First-principles data

* HgZnSSe (R3m): Stillinger-Weber (force field) shear modulus (Hill average) 25.72 GPa, Young's modulus (Hill average) 68.50 GPa, elastic constant C11 105.8 GPa, elastic constant C12 51.71 GPa, elastic constant C13 46.84 GPa, elastic constant C33 108.7 GPa
* intermetallic Pt₆Cd₃Ag (Pm): GGA-PBEsol bulk modulus 197 GPa
* CrSnO₄ (chromium tin oxide) (P2₁3): CHGNet 0.3.0 (machine-learned potential) longitudinal speed of sound in a polycrystal 2.956 km/s, transverse speed of sound in a polycrystal 1.292 km/s, elastic Debye temperature 173.8 K
* intermetallic MgNb₂Ru₃ (P4/mmm): HISS (remark: doubtful: the average over energy may be far from the value at the Fermi level itself, and can even change the other way) density of states within about 0.2 eV of the Fermi level 0.160 states/eV per atom
* hexagonal VB₂, shear strain of +4.5% between the [0001] and [1-100] directions: PET-MAD-S 1.6 (machine-learned potential) lowest optical phonon at the zone centre (negative if imaginary) 417.7 cm⁻¹
* SiSSe (Ima2), (010) biaxial strain, ε = +2%: HSE06+D3 volume 29.0 Å³/atom
* KC2N2I (C2/m): SCAN+rVV10 volume 23.4 Å³/atom
* Rb₂Li₂ThO₄ (rubidium lithium thorium oxide) (C2/m): HSE formation energy -2.32 eV/atom